Calculated properties

Compound & System & Method & Remark & Result \\
\hline
monoclinic HfO$_2$ & N$_\text{i}$ & DD-RSH-CAM & - & shortest N–O bond length, q = +3 1.23 Å; shortest N–O bond length, q = +2 1.34 Å; shortest N–O bond length, q = +1 1.41 Å; shortest N–O bond length, q = 0 1.39 Å; shortest N–O bond length, q = -1 1.48 Å \\
bixbyite In$_2$O$_3$ & N$_\text{O}$ & DD-RSH-CAM & this charge state isn't settled & shortest N–O bond length, q = +3 1.24 Å; magnitude of the N displacement from its lattice site for defect charge +3 0.93 Å; shortest N–O bond length, q = +2 1.37 Å; magnitude of the N displacement from its lattice site for defect charge +2 0.79 Å; shortest N–In bond length, q = 0 2.14 Å; magnitude of the N displacement from its lattice site for defect charge 0 0.20 Å \\